{"formula": "β-Si3N4", "sg": "P63/m", "case": "vanadium (V, which isn't a vacancy) on Si's site, charge -2, spin 3/2, about Cs symmetry, nucleus: V with 4 N at 1.98 to 2.00 Å, part of the defect and with the most spin", "xc": "r2SCAN on HSE06 geometries", "remark": "transition-metal guests' couplings missed their lab check; the orbital term is left out, and may be large", "isotropic ⁵¹V hyperfine coupling constant [MHz]": -59.9, "dipolar ⁵¹V hyperfine coupling T (A∥ = a_iso + 2T) [MHz]": -15.1}